[PET-MAD-S 1.6 (machine-learned potential)] As2 Ca3 Cd1 N2 Zn2 [Pm] (remark: doubtful: the cell and its end members may not have kept one structure): energy of mixing from Ca2ZnNAs and Cd2ZnNAs in the P21/m structure = -27.63 meV/atom